DFT results

Ra2Si in Fm-3m, (311) surface, 9.7 Å film; HLE17; computed band gap 0.0 eV
BaSrRhGe in R3m; HSEsol+SOC; computed band gap 0.0 eV
Ge2Ga2Bi2SeS in Pm, monoclinic; vdW-DF-cx; computed band gap 0.2 eV
AlPtO4 in Pmmm, orthorhombic; LDA; computed band gap 0.0 eV
Zn2Al3 in P-3m1, (10-10) surface, 9.7 Å film; GGA-PBEsol; computed band gap 0.0 eV
Re2S3Se in P-1, triclinic, two-dimensional crystal, 1 layer; rev-vdW-DF2; computed band gap 1.2 eV
SnGeSe4 in C2/c, monoclinic; HSE06+D3; computed band gap 0.9 eV
Hf3Lu4O12 in P-1, triclinic; GGA-PBEsol; computed band gap 4.4 eV
AgPd2W in P4/mmm, tetragonal, (110)-oriented surface, 5.9 Å film; HSE; computed band gap 0.0 eV
RuNb3 in Cmcm, orthorhombic, (001)-oriented surface, 4.5 Å film; GGA-PBEsol; computed band gap 0.0 eV
SiAsS in P-1, triclinic; rev-vdW-DF2; computed band gap 1.3 eV
TaHf2S3Te3 in Cm, monoclinic; r2SCAN+D3(BJ); computed band gap 0.0 eV
ZnNi2Mn in I4/mmm, tetragonal; HSE12s; computed band gap 0.0 eV
Ti2PSe2 in R-3m, rhombohedral; r2SCAN+D3(BJ); computed band gap 0.0 eV
Cs2TeCl4Br2 in I4/mmm, tetragonal, (100)-oriented surface, 7.5 Å film; LDA; computed band gap 2.7 eV
GaSc5Te4 in I4/m, tetragonal, (100)-oriented surface, 9.1 Å film; HSE; computed band gap 0.0 eV
Ag3LiCl4 in I-42m, tetragonal, (100)-oriented surface, 5.8 Å film; HISS+SOC; computed band gap 4.6 eV
AlInCu2S3Te in P1, triclinic; GGA-PBEsol; computed band gap 0.6 eV
Al2Ni2PtRu, (110) thin film, about 8 Å thick, with Cu for the outermost Al; r²SCAN (remark: doubtful: the cell isn't fully relaxed); computed band gap 0.0 eV
Al2SrBa2As4 in C2/m, monoclinic; HSE12s; computed band gap 0.8 eV
double perovskite OsCuSr2O6, (100)-oriented surface, 8.0 Å film; HISS; computed band gap 0.7 eV
MgBi2F12 in P-1; HSE06+D3; computed band gap 4.8 eV
Ta6Ti3ZrSi8 in P1, triclinic; HSE12s; computed band gap 0.0 eV
Bi3S4 in R-3m; r²SCAN; computed band gap 0.0 eV